Calculated properties

We ran AM05 on CuInSeS [I212121] (1 + 1 superlattice) and found that its atomic volume is 23.0 Å3/atom.
When KBaP [F-43m] is calculated with DFT-HSE06, the atomic volume is 37.1 Å3/atom.